Within PBEsol, Cu2TeSe (P-6m2) is found to have a mean density of states in a window of roughly ±0.2 eV centred on E_F of 0.521 states/eV per atom and an average Fermi velocity of 6.614 10⁵ m/s. MnO₆Sr₂Ti (P4/mmm) was studied in PBE (remark: not the ground state; doubtful: it includes the strain energy of another functional's geometry), where its formation enthalpy equals -2.69 eV atom⁻¹. Within rSCAN, S₂SnZn (P4/mmm) (remark: doubtful) is found to have a mean density of states in a window of roughly ±0.2 eV centred on E_F of 0.184 states/eV per atom. Within PBE, Al₅Ta₃ (Pmmm) is found to have a d_max from Al to its first coordination shell of 3.015 angstrom.